DFT results

HfZr2InN in P4/mmm by r2SCAN -> interband ε2 (0.5 eV) 69, interband ε2 (0.75 eV) 38, interband ε2 (1 eV) 27, interband ε2 (1.25 eV) 21, interband ε2 (1.5 eV) 18, interband ε2 (2 eV) 17
erbium rhodium boride in P42/nmc by r2SCAN -> interband ε2 (3 eV) 16, interband ε2 (5 eV) 8.4
Ta2NbB4 in Immm by r2SCAN -> interband ε2 (3 eV) 15, interband ε2 (5 eV) 12
NiGa in P6/mmm by r2SCAN -> interband ε2 (3 eV) 9.7, interband ε2 (5 eV) 11